Compound	Functional	Remark	Result
non-crystalline silver-germanium-antimony-selenium (7 at.% Ag, 7 at.% Ge, 25 at.% Sb and 61 at.% Se)	r2SCAN with HSE06's shift	a learned potential made the glass; this method failed a lab check: Tauc gap, between like materials	computed Tauc gap 1.37 eV
amorphous Al37Y25Si24B14 oxide	r2SCAN with HSE06's shift	a learned potential made the glass	computed Tauc gap 6.29 eV; refractive index at 633 nm 1.691
amorphous Si56Y30Al14 oxynitride with 18% N	r2SCAN with HSE06's shift	a learned potential made the glass	computed Tauc gap 5.22 eV; refractive index at 633 nm 1.776
non-crystalline Pb24.4Ba19.5Bi4.9O51.2	r2SCAN with HSE06's shift	a learned potential made the glass	computed Tauc gap 2.52 eV; refractive index at 633 nm 2.205
amorphous Ge62Ta38 oxide	r2SCAN with HSE06's shift	a learned potential made the glass	computed Tauc gap 4.95 eV; refractive index at 633 nm 1.856
non-crystalline GeSe	r2SCAN with HSE06's shift	a learned potential made the glass; this method failed a lab check: Tauc gap, between like materials	computed Tauc gap 0.841 eV
non-crystalline Si28.5Al6.7B1.8O49.8N13.2	r2SCAN with HSE06's shift	a learned potential made the glass	computed Tauc gap 5.42 eV; refractive index at 633 nm 1.608
amorphous Si35Y34Al31 oxynitride with 20% N	r2SCAN with HSE06's shift	a learned potential made the glass	computed Tauc gap 5.12 eV; refractive index at 633 nm 1.841
amorphous La61Zr39 oxide	r2SCAN with HSE06's shift	a learned potential made the glass	computed Tauc gap 5.13 eV; refractive index at 633 nm 2.115
non-crystalline Hf25.9La10.6O55.3N8.3	r2SCAN with HSE06's shift	a learned potential made the glass	computed Tauc gap 4.10 eV; refractive index at 633 nm 2.169
non-crystalline SnAs5SbTe3	r2SCAN with HSE06's shift	a learned potential made the glass; this method failed a lab check: Tauc gap, between like materials	computed Tauc gap 0.463 eV
amorphous As43Sb20Te30Se7	r2SCAN with HSE06's shift	a learned potential made the glass; this method failed a lab check: Tauc gap, between like materials	computed Tauc gap 0.674 eV
non-crystalline Zr20Si13.3O66.7	r2SCAN with HSE06's shift	a learned potential made the glass	computed Tauc gap 5.50 eV; refractive index at 633 nm 1.881
amorphous Ge16Sb9S50Te25	r2SCAN with HSE06's shift	a learned potential made the glass; this method failed a lab check: Tauc gap, between like materials	computed Tauc gap 1.14 eV
non-crystalline Si21.4K6.8Al4.9Ge4.5O62.5	r2SCAN with HSE06's shift	a learned potential made the glass	computed Tauc gap 5.82 eV; refractive index at 633 nm 1.481
non-crystalline arsenic-antimony-selenium-sulfur (12 at.% As, 55 at.% Sb, 16 at.% Se and 17 at.% S)	r2SCAN with HSE06's shift	a learned potential made the glass; this method failed a lab check: Tauc gap, between like materials	computed Tauc gap 0.457 eV